Calculated properties

When CaIrO₃F in Pnn2 is calculated with r2SCAN, the maximum local magnetic moment is 0.62 μ_B, the μ_0M_s is 0.00 T and the magnitude of the spin polarization at the Fermi level is 0.00 %.
We ran r²SCAN+U on NiCoScF₇ in C2/m and found that its maximum local magnetic moment is 2.64 μ_B, its μ_0M_s is 0.00 T and its min(E_non-FM) − EFM is -5 meV per magnetic atom.
We ran r²SCAN+U+rVV10 on NiSn₂O₅ in Cmcm and found that its maximum local magnetic moment is 1.68 μ_B, its μ_0M_s is 0.00 T and its min(E_non-FM) − EFM is -6 meV per magnetic atom.
We ran r²SCAN+rVV10 on MnSb₂Se₅ in P6₃/mmc and found that its maximum local magnetic moment is 4.04 μ_B, its μ_0M_s is 0.00 T, its magnitude of the spin polarization at the Fermi level is 0.00 % and its min(E_non-FM) − EFM is -258 meV per magnetic atom.
We ran r2SCAN on Mn₂NiGe in I4/mmm (remark: the magnetic order is undecided) and found that its maximum local magnetic moment is 3.61 μ_B, its μ_0M_s is 1.69 T and its magnitude of the spin polarization at the Fermi level is 11 %.
When Ru₂IrO₇ in C2/c is calculated with r²SCAN+rVV10, the maximum local magnetic moment is 0.87 μ_B, the μ_0M_s is 0.00 T, the magnitude of the spin polarization at the Fermi level is 0.00 % and the min(E_non-FM) − EFM is -81 meV per magnetic atom.
We ran r²SCAN+U on FeSc₃O₆ in R3 and found that its maximum local magnetic moment is 3.95 μ_B, its μ_0M_s is 0.00 T and its min(E_non-FM) − EFM is -74 meV per magnetic atom.
When NbPTe₃Se in P1̄ is calculated with r²SCAN+rVV10 (remark: the magnetic order is undecided), the maximum local magnetic moment is 0.27 μ_B, the μ_0M_s is 0.00 T, the magnitude of the spin polarization at the Fermi level is 0.00 % and the min(E_non-FM) − EFM is -3 meV per magnetic atom.